Simulation summary

With r2SCAN, we obtain for an In atom (bonded to 6 O; 3.59 Å from the defect) at interstitial H (charge -1; as H on metal; nearest metals Zn at 1.7 Å, In at 1.9 Å, Zn at 2.4 Å, In at 3.1 Å and Ga at 3.5 Å) in am-InGaZnO4 (remark: not checked against measurements; a learned potential made the glass; usually not the lowest form at this charge; without the cell's charged background, about 0.2 eV higher per unit of positive charge; with the core hole its sign may differ) an In 1s BE shift (initial state only) vs. mean In BE of the defect-free film of -0.39 eV and a ΔEB(In 1s, initial state) with respect to the same site in the defect-free cell of -0.09 eV.